ordered TaSe1.5S0.5, nanosheet | PBEsol (remark: doubtful: the cell and its end members may not have kept one structure) | mixing energy relative to isostructural TaS2 and TaSe2 sheets -3.985 meV atom⁻¹
SSe5Ta3, nanosheet | PBEsol (remark: doubtful: the cell and its end members may not have kept one structure) | mixing energy relative to isostructural TaS2 and TaSe2 sheets -0.016 meV atom⁻¹
ordered TaSe1.25S0.75, nanosheet | PBEsol (remark: doubtful: the cell and its end members may not have kept one structure) | mixing energy relative to isostructural TaS2 and TaSe2 sheets -5.108 meV atom⁻¹